DFT results

We ran LAK on r2SCAN geometries on a Zn atom (bonded to 4 O; 3.81 Å from the defect) at an O vacancy holding one H (charge +1; as H on metal; the missing O was bonded to 1 In and 2 Ga; nearest metals Ga at 1.5 Å, Ga at 2.0 Å, In at 2.5 Å, In at 3.2 Å and Ga at 3.6 Å) in melt-quenched amorphous InGaZnO4 (quench rate 3 K/ps) (remark: such values missed their lab check; a learned potential made the glass; includes a lasting rearrangement of the glass; the sign means little, as η is near 1) and found that its QCC C_Q for Zn-67 is 22.5 MHz.